compound, system, theory, remark, result
amorphous Si₃N₄ surface with 4.3 NH₂ nm⁻² and 4.3 NH nm⁻², "reaction [C6H4N3]* + Mo(CO)6 → [C6H4N3]Mo(CO)5* + CO at a full inhibitor layer of benzotriazole (bound by benzotriazole + NH2* → C6H4N3* + NH3; 3.4 per nm²), 1.16 nm² supercell", HSE06-D3(BJ)//r2SCAN+rVV10, not checked against measurements; its edge-sharing tetrahedra may be unusually reactive; one patch of a glass that a learned potential made; other bonds change too; the slab has a lower form, "ΔE_TS (vs. separated reactants) 1.11 eV; activation barrier from the adsorbed state 1.80 eV; reaction energy with the products still adsorbed, referenced to the separated reactants 0.60 eV; reaction energy to the fully separated products, referenced to the separated reactants 0.61 eV"
amorphous phase of Sc₂O₃, "reaction Sc-O + H2O → Sc-OH + H-O of one molecule with one Sc-O bond, one typical site with d(Sc–O) = 2.14 Å, CN(attacked Sc) = 6 O, CN(leaving O) = 4 Sc, ∠Sc–O–Sc = 97°, 98° and 118° to this bond", rev-vdW-DF2 on r2SCAN+rVV10 geometries, "barely checked against measurements; a learned potential made the glass; other bonds change too; probably about 0.2 eV too low, to judge by coupled cluster on molecules; the search is unsure in glasses with a metal; the attacked bond doesn't fully break", reaction barrier measured from the free molecule and the empty glass 1.77 eV; barrier height from the molecule's lowest-energy configuration adjacent to the bond 0.20 eV
non-crystalline SiO₂ with 4.1 surface OH groups per square nanometer, "reaction O-H* + Ru(chd)(CO)3 → O-Ru(CO)3(chd·H)* (Ru(chd)(CO)3 = tricarbonyl(1,3-cyclohexadiene)ruthenium) at a full inhibitor layer of bis(dimethylamino)dimethylsilane (bound by SiMe2(NMe2)2 + H* → SiC4H12N* + C2H7N; 2.1 per nm²), 1.45 nm² supercell", HSE06-D3(BJ)//r2SCAN+rVV10, "not checked against measurements; from a constrained structure, not a true saddle; one patch of a glass that a learned potential made; the slab has a lower form", "ΔE_TS (vs. separated reactants) 4.08 eV; activation barrier from the adsorbed state 4.87 eV; inhibitor-induced shift in transition-state energy (inhibited minus uninhibited surface, each at its best site) 4.22 eV"
non-crystalline Ta₂O₅ with 4.7 surface OH groups per square nanometer, "reaction HfCp(OMe)3 → HfC8H14O3(H)* (in which the surface's O-H bond parts, with what it took from the surface in brackets; HfCp(OMe)3 = (cyclopentadienyl)trimethoxohafnium), 1.27 nm² supercell", rev-vdW-DF2//r2SCAN+rVV10, "r2SCAN+rVV10 missed its lab check on barriers; from a constrained structure, not a true saddle; one patch of a glass that a learned potential made; the slab has a lower form", ΔE_TS (vs. separated reactants) -1.85 eV
bare Ru(0001), "reaction Ru(dmbd)(CO)3 → C9H9O3Ru* + H* (by C-H scission; Ru(dmbd)(CO)3 = tricarbonyl(2,3-dimethylbutadiene)ruthenium) at a full inhibitor layer of butylphosphonic acid (bound by BuPO3H2 → PC4H10O3* + ½ H2; 5.7 per nm²), less one molecule per cell,, 1.57 nm² cell", optB88-vdW//r2SCAN+rVV10, "not checked against measurements; from a constrained structure, not a true saddle; the reference layer relaxed to a lower form", "ΔE_TS (vs. separated reactants) 3.41 eV; activation barrier from the adsorbed state 4.03 eV; inhibitor-induced shift in transition-state energy (inhibited minus uninhibited surface, each at its best site) 6.28 eV"
"TiN (100), bare", "reaction Ru(EtCp)2 → C14H17Ru* + H* (by C-H scission, on the surface's metal atoms; Ru(EtCp)2 = bis(ethylcyclopentadienyl)ruthenium) at a full inhibitor layer of 1,3-dimethylimidazol-2-ylidene (bound by IMe → C5H7N2* + ½ H2; 3.4 per nm²), less one molecule per cell,, 1.78 nm² supercell", optB88-vdW//r2SCAN+rVV10, not checked against measurements; a higher saddle may lie on the way; an unconfirmed saddle, "ΔE_TS (vs. separated reactants) 0.87 eV; activation barrier from the adsorbed state 2.03 eV; inhibitor-induced shift in transition-state energy (inhibited minus uninhibited surface, each at its best site) 0.66 eV"
bare Cu(111), "reaction SiH3(NiPr2) → SiH2(NiPr2)* + H* (SiH3(NiPr2) = (diisopropylamino)silane) at a full inhibitor layer of butanethiol (bound by BuSH → C4H9S* + ½ H2; 6.1 per nm²), 1.48 nm² cell", rev-vdW-DF2//r2SCAN+rVV10, "not checked against measurements; a surface atom is drawn up, over an unknown barrier; from a constrained structure, not a true saddle", ΔE_TS (vs. separated reactants) 3.05 eV; activation barrier from the adsorbed state 3.40 eV
"a-SiCN:H (39 at.% H, Si₃₆N₂₂C₂₈H₅₄)", "reaction Si-CH3 + NH3 → Si-NH2 + CH4 of one molecule with one Si-CH3 bond, for one 1.87 Å Si–C bond selected for low transition-state energy, attacked Si coordinated by 2 N and 2 C, leaving C by 3 H and 1 Si, at 109°, 110° and 114° to the breaking bond", r2SCAN on r2SCAN+rVV10 geometries, "barely checked against measurements; the glass is a bond-switching model; probably about 0.2 eV too low, to judge by coupled cluster on molecules", reaction barrier measured from the free molecule and the empty glass 1.77 eV; barrier height from the molecule's lowest-energy configuration adjacent to the bond 1.84 eV
clean molybdenum (110) surface, "reaction Hf(NMe2)4 → C8H23HfN4* + H* (by C-H scission; Hf(NMe2)4 = tetrakis(dimethylamido)hafnium) at a full inhibitor layer of acetic acid (bound by AcOH → C2H3O* + O* + ½ H2; 3.9 per nm²), 1.54 nm² supercell", r2SCAN+rVV10, not checked against measurements, "ΔE_TS (vs. separated reactants) -0.02 eV; activation barrier from the adsorbed state 0.92 eV; inhibitor-induced shift in transition-state energy (inhibited minus uninhibited surface, each at its best site) 3.23 eV"
amorphous SiBCN with 8% H (modelled as Si28B24N54C8H10), "reaction Si-N + H2 → Si-H + H-N of one molecule with one Si-N bond, at one 1.9 Å bond picked for a low product, with the attacked Si bonded to 3 N and 1 C, and the leaving N to 1 B and 2 Si at angles of 103° and 154° to the bond", rev-vdW-DF2 on r2SCAN+rVV10 geometries, "barely checked against measurements; the glass is a bond-switching model; other bonds change too; this glass's gap and easiest reactions may be those of defects; probably about 0.2 eV too low, to judge by coupled cluster on molecules", reaction barrier measured from the free molecule and the empty glass 1.56 eV; barrier height from the molecule's lowest-energy configuration adjacent to the bond 0.09 eV
clean tungsten (110) surface, "reaction [C3H8N]* + Hf(NMe2)4 → NMe2* + [C3H8N]Hf(NMe2)3* (Hf(NMe2)4 = tetrakis(dimethylamido)hafnium) at a full inhibitor layer of trimethylamine (bound by NMe3 → C3H8N* + ½ H2; 3.4 per nm²), less one molecule per cell,, 1.48 nm² supercell", rev-vdW-DF2//r2SCAN+rVV10, not checked against measurements; an unconfirmed saddle, ΔE_TS (vs. separated reactants) 1.24 eV; activation barrier from the adsorbed state 1.97 eV
non-crystalline HfO₂ with 6.7 surface OH groups per square nanometer, "reaction O-H* + HfCp(NMe2)3 → O-Hf(C5H5)(NMe2)2* + HNMe2 (HfCp(NMe2)3 = (cyclopentadienyl)tris(dimethylamido)hafnium) at a full inhibitor layer of aniline (bound by aniline + OH* → C6H6N* + H2O; 4.2 per nm²), less one molecule per cell,, 1.19 nm² supercell", HSE06-D3(BJ)//r2SCAN+rVV10, "not checked against measurements; a surface atom is drawn up, over an unknown barrier; an unconfirmed saddle; one patch of a glass that a learned potential made", "ΔE_TS (vs. separated reactants) 0.74 eV; activation barrier from the adsorbed state 1.64 eV; inhibitor-induced shift in transition-state energy (inhibited minus uninhibited surface, each at its best site) 2.49 eV"